Calculated properties

crystal	symmetry	method	result	experiment
strontium dihydride (SrH<sub>2</sub>)	No. 191	HSEsol	density 4.02 g/cm3; signed distance to the hull of all other phases (positive above) 401 meV/atom	SrH2 (distorted PbCl2 type, Pnma): density = 3.27 g/cm³
La<sub>5</sub>Cr<sub>3</sub>Tc<sub>3</sub>O<sub>18</sub>	No. 1	r²SCAN	magnetic moment per atom 0.00 Bohr magnetons per atom	-
KAuSn	P63/mmc	GGA-PBE	formation enthalpy -0.24 eV/atom	-
Cs4CoO4	I-42m	GGA-PBE	energy advantage of parallel spin alignment over the best alternative arrangement -6 meV per magnetic atom	-